crystal & symmetry & method & remark & calculated band-gap energy [eV] \\
\hline
TlYSe$_2$ & R-3m, #166 & r²SCAN+rVV10 & - & 1.46 \\
Cu$_2$MoO$_5$ & C2/m, #12 & DFT-HSE06 & - & 3.18 \\
GaAl$_7$O$_{12}$ & R-3, #148 & DFT-HSE06 & - & 7.46 \\
NaYHgS$_3$ & Cmcm, #63 & HSE06+D3 & - & 2.48 \\
La$_8$Sc$_7$SbO$_{24}$ & P-1, #2 & DFT-HSE06 & - & 3.16 \\
Ag$_2$AuBr$_6$ & P-1, #2 & DFT-r2SCAN & - & 0.62 \\
Bi$_3$InS$_6$ & P2$_1$/m, #11 & DFT-HSE06 & - & 1.78 \\
Zr4Ni3Ir & Pmm2 & DFT-r2SCAN & - & 0.00 \\
EuGd2BeO5 & P21/c & DFT-HSE06 & - & 2.68 \\
Ba3W2O9 & R-3c & DD-r²SCANH with spin-orbit coupling & - & 6.07 \\
BiAsTeSe2 & R3m & optB86b-vdW & without spin-orbit coupling & 0.10 \\
Y$_2$Os & Pnma, #62 & DFT-r2SCAN & - & 0.00 \\